ZrNbCN [P4mm, No. 99], P4mm order with 17% unlike pairs by optB88-vdW => DOS within ~0.4 eV of EF 0.383 states/eV per atom